Compound, Symmetry, Functional, Result
wurtzite-derived orthorhombic zinc tin nitride, Pna2₁, Boltzmann equation in the hybrid HSE06, "proportion of lattice thermal conductivity due to interband phonon tunnelling at 300 K (Boltzmann transport, HSE06) 0.55 %; ratio of maximum to minimum directional lattice thermal conductivity at 300 K from the Boltzmann transport equation with HSE06 1.08; lowest principal lattice thermal conductivity (LTC) at 300 K from an HSE06 phonon BTE calculation 44.26 W/(m K); average phonon broadening relative to mode frequency at 300 K from the BTE with the HSE06 hybrid functional 0.43 %; average κL at 300 K (HSE06, BTE) 45.94 W/(m K); average lattice thermal conductivity at 300 K for a grain size of 20 nm (HSE06) 7.45 W/(m K)"
Ag₂BeSiTe₄, I-4, Boltzmann equation in the hybrid HSE06, "proportion of lattice thermal conductivity due to interband phonon tunnelling at 300 K (Boltzmann transport, HSE06) 4.86 %; ratio of maximum to minimum directional lattice thermal conductivity at 300 K from the Boltzmann transport equation with HSE06 1.16; lowest principal lattice thermal conductivity (LTC) at 300 K from an HSE06 phonon BTE calculation 1.68 W/(m K); average phonon broadening relative to mode frequency at 300 K from the BTE with the HSE06 hybrid functional 2.57 %; HSE06 lattice thermal conductivity κ_lat at 300 K, averaged over x, y and z 1.9 W/(m K)"
NiTiF₆ (nickel titanium fluoride), R-3, Boltzmann equation in the hybrid HSE06, "proportion of lattice thermal conductivity due to interband phonon tunnelling at 300 K (Boltzmann transport, HSE06) 12.21 %; average phonon broadening relative to mode frequency at 300 K from the BTE with the HSE06 hybrid functional 3.64 %"
Hf₂(CN₂)N₂, P-3m1, Boltzmann equation in the hybrid HSE06, "proportion of lattice thermal conductivity due to interband phonon tunnelling at 300 K (Boltzmann transport, HSE06) 9.00 %; ratio of maximum to minimum directional lattice thermal conductivity at 300 K from the Boltzmann transport equation with HSE06 1.06; lowest principal lattice thermal conductivity (LTC) at 300 K from an HSE06 phonon BTE calculation 3.25 W/(m K); average phonon broadening relative to mode frequency at 300 K from the BTE with the HSE06 hybrid functional 4.30 %; HSE06 lattice thermal conductivity κ_lat at 300 K, averaged over x, y and z 3.4 W/(m K)"
Ca4SiN4, P21/c, Boltzmann equation in the hybrid HSE06, "proportion of lattice thermal conductivity due to interband phonon tunnelling at 300 K (Boltzmann transport, HSE06) 17.11 %; ratio of maximum to minimum directional lattice thermal conductivity at 300 K from the Boltzmann transport equation with HSE06 1.49; lowest principal lattice thermal conductivity (LTC) at 300 K from an HSE06 phonon BTE calculation 2.83 W/(m K); average phonon broadening relative to mode frequency at 300 K from the BTE with the HSE06 hybrid functional 1.88 %; HSE06 lattice thermal conductivity κ_lat at 300 K, averaged over x, y and z 3.36 W/(m K)"
MgZn3O4, P-43m, Boltzmann equation in the hybrid HSE06, "proportion of lattice thermal conductivity due to interband phonon tunnelling at 300 K (Boltzmann transport, HSE06) 1.22 %; ratio of maximum to minimum directional lattice thermal conductivity at 300 K from the Boltzmann transport equation with HSE06 1.00; lowest principal lattice thermal conductivity (LTC) at 300 K from an HSE06 phonon BTE calculation 37.59 W/(m K); average phonon broadening relative to mode frequency at 300 K from the BTE with the HSE06 hybrid functional 0.97 %; HSE06 lattice thermal conductivity κ_lat at 300 K, averaged over x, y and z 37.6 W/(m K)"
ZnSiAsP, I2₁2₁2₁, Boltzmann equation in the hybrid HSE06, "proportion of lattice thermal conductivity due to interband phonon tunnelling at 300 K (Boltzmann transport, HSE06) 0.00 %; ratio of maximum to minimum directional lattice thermal conductivity at 300 K from the Boltzmann transport equation with HSE06 1.05; lowest principal lattice thermal conductivity (LTC) at 300 K from an HSE06 phonon BTE calculation 19.12 W/(m K); average phonon broadening relative to mode frequency at 300 K from the BTE with the HSE06 hybrid functional 0.70 %; HSE06 lattice thermal conductivity κ_lat at 300 K, averaged over x, y and z 19.72 W/(m K)"
NaAlO2, Pna21, Boltzmann equation in the hybrid HSE06, "proportion of lattice thermal conductivity due to interband phonon tunnelling at 300 K (Boltzmann transport, HSE06) 6.03 %; ratio of maximum to minimum directional lattice thermal conductivity at 300 K from the Boltzmann transport equation with HSE06 1.35; lowest principal lattice thermal conductivity (LTC) at 300 K from an HSE06 phonon BTE calculation 7.51 W/(m K); average phonon broadening relative to mode frequency at 300 K from the BTE with the HSE06 hybrid functional 1.81 %; average κL at 300 K (HSE06, BTE) 8.73 W/(m K); average lattice thermal conductivity at 300 K for a grain size of 20 nm (HSE06) 3.52 W/(m K)"